| Crystal | System | Functional | Remark | ΔE_B(Cl 2p3/2) + Φ(adsorbate-free surface), relative to the average over 5 Cl bonded to Ta in gaseous TaCl5 [eV] |
|---|---|---|---|---|
| clean Rh(111) | Cl atom (in Cl4Ta; bonded to Ta) of the adsorbed product of the step TaCl5 → TaCl4* + Cl*, θ = 1.01 nm⁻² | RPBE ΔSCF on r2SCAN+rVV10 geometries | not checked against measurements; the product may have lower forms | -2.48 |